Calculated properties

InAlO [R-3m]
functional: r²SCAN
computed band gap: 0.00 eV

ordered Ge0.75Si0.25O2 [C2/m]
functional: G0W0 with the Bethe-Salpeter equation (from r²SCAN)
computed optical gap by G0W0 and the Bethe-Salpeter equation: 5.04 eV
energy of the lowest direct exciton by G0W0 and the Bethe-Salpeter equation: 5.04 eV
computed binding energy of the exciton that the optical gap counts: 0.27 eV

VTiNd2O6 (10-1) [C2/c]
functional: r²SCAN
remark: 4f levels left out
ionization energy: 3.26 eV

KMoAsS [R3m]
functional: AFQMC on cohesion (against r²SCAN+rVV10)
correction by AFQMC to the cohesive energy: 0.12 eV per atom

InScSr3Sb4 [P-4m2]
functional: r²SCAN
volume: 32.4 Å³/atom

TiPb3O4 [Pmc2_1]
functional: r²SCAN+U+rVV10
density: 9.15 g/cm³
energy above competing phases: 108 meV/atom
states at Fermi level: 0.02 per eV per atom

NiScC2 [Amm2]
functional: r²SCAN
volume: 10.6 Å³/atom

TaNb3Be4B4 [P-6m2]
functional: r²SCAN, quasi-harmonic to first order
mean linear thermal expansion at 300 K by r2SCAN: 5.3 10⁻⁶/K
mean linear thermal expansion from 300 to 1000 K by r2SCAN: 7.0 10⁻⁶/K
mean Grüneisen parameter at 300 K by r2SCAN: 1.40
thermal pressure coefficient at 300 K by r2SCAN: 3.72 MPa/K
thermal expansion along a at 300 K by r2SCAN: 4.9 10⁻⁶/K
thermal expansion along b at 300 K by r2SCAN: 4.9 10⁻⁶/K

Mn8Ca5Sr3O24 (141) [Pm]
functional: r²SCAN
surface energy: 1.29 J/m2

CuY2O4 [I4/mmm]
functional: r²SCAN+U
shear modulus: 69 GPa
Young's modulus: 182 GPa

Ti5O8 [P1]
functional: r²SCAN+U
computed band gap: 0.92 eV

YMg2O6P [C2/c]
functional: r²SCAN+rVV10
net magnetic moment: 0.00 μB/atom

Ruddlesden-Popper Mo2Sr3O7 [I4/mmm]
functional: r²SCAN+rVV10
net magnetic moment: 0.00 μB/atom

AlNiNa2O4 [Imma]
functional: r²SCAN
density: 4.31 g/cm³
energy above competing phases: 67 meV/atom
cohesive energy: 4.76 eV/atom

SnLa2Sb [Cmcm]
functional: r²SCAN+rVV10
computed band gap: 0.00 eV

HfB4C2 [I4/mmm]
functional: r²SCAN
net magnetic moment: 0.00 μB/atom

ordered Sc0.2In0.8N [I4/m]
functional: r²SCAN
volume: 12.4 Å³/atom

Cu2AgPO4 [P-1]
functional: r²SCAN+rVV10
density: 5.78 g/cm³
energy above competing phases: 127 meV/atom
cohesive energy: 4.56 eV/atom
states at Fermi level: 0.07 per eV per atom

Ti9K9SbTe17 [P3m1], j: 0.2, double counting: fixed, kelvin: 600
functional: PBEsol+DMFT at 600 K with J = 0.2 eV and a fixed double counting
magnetic ions' share of the states at the poorer edge of the gap by DMFT, taken as 0 if there is no gap or a wide band sets it: 0.00 %

Sn2Sr [R-3m]
functional: r²SCAN+rVV10
volume: 34.0 Å³/atom

VSn2O4 [P4_2/mbc]
functional: r²SCAN
remark: with spin-orbit coupling
energy above competing phases: 52 meV/atom

MnWO7Se [P-3]
functional: r²SCAN+U+rVV10
volume: 12.0 Å³/atom

BiYS3 [C2/m], no spin
functional: r²SCAN+rVV10
volume: 26.0 Å³/atom

GaAgS2 [I4/mcm]
functional: r²SCAN
computed band gap: 1.23 eV
observed: GaAgS2 (chalcopyrite, I-42d): band gap = 2.55 eV